{"compound": "adsorbate-free Ta (110) facet", "system": "surface Ta atom (bonded to H and 10 Ta; level with the adsorbate-free surface's top heavy atom; one of 2 alike) beside the adsorbed product of the step N2H4 → NHNH2* + H* (N2H4 dissociates at a bond to H), adsorbate coverage of 0.81 per nm²", "method": "r²SCAN on r²SCAN+rVV10 geometries", "remark": "the product may have lower forms", "Bader charge of Ta (ground state) [e]": 0.04, "Bader charge of Ta (with the core hole, counting its charge) [e]": -0.64, "range of the initial-state Ta 4f7/2 shifts over the like atoms (highest less lowest) [eV]": 0.06}